Calculated properties

crystal; system; method; remark; result
perovskite SrTiO3 supercell of 8 formula units with 1 Ti replaced by Y and 1 H added interstitially; minimum-energy configuration among those examined, symmetry P1, at zero applied stress; DD-PBE0 on r2SCAN+rVV10 geometries; not checked against measurements; calculated band gap 3.84 eV
yttrium and titanium co-doped monoclinic HfO2 (P21/c) on 6.25% and 3.12% of cation sites respectively, with 1.56% of O sites vacant for charge compensation; zero external stress, random alloy modelled by one Hf29Y2TiO63 SQS; GGA-PBEsol; not checked against measurements; calculated band gap (counting any defect levels) 2.67 eV
(11-20) 180° domain wall in wurtzite GaN; armchair domain wall between opposite polarities, -4% biaxial strain transverse to the polar axis; HSE06 on r2SCAN+rVV10 geometries; "not checked against measurements; small changes of the gap are unreliable"; "calculated band gap (of a single domain, on the supercell's k-mesh) 3.33 eV; calculated band gap (with the walls, on the supercell's k-mesh) 3.46 eV; VBM position relative to the single-domain VBM -0.03 eV; ΔEc relative to a single domain 0.10 eV"
vacancy-compensated Sr-doped Pca2₁ HfO2, Sr on 3.12% of cation sites and vacancies on 1.56% of O sites; (111) growth plane, -3% biaxial strain, disorder represented by a single quasi-random Hf31SrO63 supercell; r2SCAN+rVV10; not checked against measurements; calculated band gap (counting any defect levels) 4.17 eV
SrTiO3 perovskite; (110) film clamped to the lattice of SrVO3, space group Imm2; r2SCAN+rVV10; not checked against measurements; calculated band gap 2.39 eV
w-Al0.67Sc0.33N:Ga with Ga at 16.7% of cation sites; (0001) film, +1% biaxial strain, Al24Sc16Ga8N48 SQS cell, homogeneous polarization switching via the h-BN-like structure; HSE06 on r2SCAN+rVV10 geometries; -; calculated band gap (at the transition state) 2.71 eV
HfO2 (polar orthorhombic, No. 29) doped with Gd on 3.12% of cation sites and F on 1.56% of anion sites; stress-free, one SQS (Hf31GdO63F), homogeneous switching, polar layers become spacers and spacers become polar; HSE06 on r2SCAN+rVV10 geometries; "another path to the same state is lower; 4f levels left out"; calculated band gap (at the transition state) 6.69 eV
Ce-doped tetragonal Hf0.25Zr0.75O2 (P42/nmc) with 3.12% of the cation sites substituted; zero external stress, random alloy modelled by one Zr24Hf7CeO64 SQS; HSE; not checked against measurements; calculated band gap (counting any defect levels) 4.45 eV
tetragonal (P42/nmc) Hf0.5Zr0.5O2 with Y on 12.5% of the cation sites and compensating vacancies on 3.12% of the O sites; clamped to the polar phase's (111) plane at 0% biaxial strain, in its own lowest orientation, one quasi-random Hf14Zr14Y4O62 cell; HSE06 on r2SCAN+rVV10 geometries; "not checked against measurements; the tetragonal cell is distorted, and is tetragonal only on average"; calculated band gap (counting any defect levels) 5.45 eV
polar orthorhombic (Pca21) ZrO2 with Lu on 12.5% of the cation sites and Nb on 12.5% of the cation sites; stress-free, one quasi-random Zr24Lu4Nb4O64 cell, uniform polarization reversal through the tetragonal structure; HSE06 on r2SCAN+rVV10 geometries; -; calculated band gap (at the transition state) 4.73 eV
polar orthorhombic (Pca21) Hf0.5Zr0.5O2 with N on 1.56% of the anion sites and F on 1.56% of the anion sites; zero external stress, random alloy modelled by one Hf16Zr16O62NF SQS; LDA; not checked against measurements; calculated band gap (counting any defect levels) 3.79 eV
Sr-doped zinc-blende ZnO (4.17% of cations replaced); zero external stress, random alloy modelled by one Zn46Sr2O48 SQS; HSE06 on r2SCAN+rVV10 geometries; this method missed its lab check; calculated band gap (counting any defect levels) 2.53 eV